DFT results

amorphous Al₂O₃ with 7.2 OH per 100 Å² of surface, isopropoxodimethylaluminium adsorbed on a full inhibitor layer of acetylacetone (enol) (bound by Hacac + OH* → C5H7O2* + H2O; 3.6 per nm²), less one molecule per cell,, 1.11 nm² supercell / rev-vdW-DF2//r2SCAN+rVV10 (remark: not checked against measurements; a better pose may have been missed; one patch of a glass that a learned potential made; the slab has a lower form) / molecular adsorption energy (negative if bound) -1.09 eV
bare (100) face of TiN, TiCl4 adsorbed on a full inhibitor layer of aniline (bound by aniline → C6H6N* + ½ H2; 4.5 per nm²), 1.78 nm² supercell / rev-vdW-DF2//r2SCAN+rVV10 (remark: not checked against measurements; its electronic state is in doubt; the adsorbed precursor has a lower state, perhaps behind a barrier) / molecular adsorption energy (negative if bound) -0.37 eV
clean Mo(110) surface, N,N-dimethylaniline adsorbed, 1.12 nm² supercell / optB88-vdW//r2SCAN+rVV10 (remark: not checked against measurements) / molecular adsorption energy (negative if bound) -3.03 eV
amorphous SiO₂ with a methylated surface, used as a model of SiOCH, having 2.8 Si-CH₃ and 1.4 OH per square nanometer, MoO2Cl2 adsorbed on a full inhibitor layer of acetylacetone (enol) (bound by Hacac + OH* → C5H7O2* + H2O; 0.7 per nm²), 1.45 nm² supercell / optB88-vdW//r2SCAN+rVV10 (remark: not checked against measurements; one patch of a glass that a learned potential made; the slab may have a lower form) / molecular adsorption energy (negative if bound) -0.61 eV
clean W(110) surface, tetrakis(dimethylamido)zirconium adsorbed on a full inhibitor layer of (dimethylamino)trimethylsilane (bound by SiMe3(NMe2) → SiC5H14N* + ½ H2; 2.0 per nm²), less one molecule per cell,, 1.48 nm² supercell / r2SCAN+rVV10 (remark: not checked against measurements) / molecular adsorption energy (negative if bound) -2.33 eV
clean Ru(0001) surface, MoO2Cl2 adsorbed on a full inhibitor layer of butylphosphonic acid (bound by BuPO3H2 → PC4H10O3* + ½ H2; 5.7 per nm²), 1.57 nm² supercell / rev-vdW-DF2//r2SCAN+rVV10 (remark: not checked against measurements; the adsorbed precursor is ionized, so this holds only at about one per cell; the reference layer relaxed to a lower form) / molecular adsorption energy (negative if bound) -0.75 eV
a-Si₃N₄ with 4.3 NH₂/nm² and 4.3 NH/nm², (cyclopentadienyl)tris(dimethylamido)hafnium adsorbed on a full inhibitor layer of acetic acid (bound by AcOH + NH2* → C2H3O2* + NH3; 4.3 per nm²), less one molecule per cell,, 1.16 nm² supercell / HSE06-D3(BJ)//r2SCAN+rVV10 (remark: not checked against measurements; one patch of a glass that a learned potential made; the slab has a lower form) / molecular adsorption energy (negative if bound) -0.92 eV
clean Cu(111) surface, HfCl4 adsorbed on a full inhibitor layer of butylamine (bound by BuNH2 → C4H10N* + ½ H2; 6.1 per nm²), 1.48 nm² supercell / rev-vdW-DF2//r2SCAN+rVV10 (remark: not checked against measurements) / molecular adsorption energy (negative if bound) -0.26 eV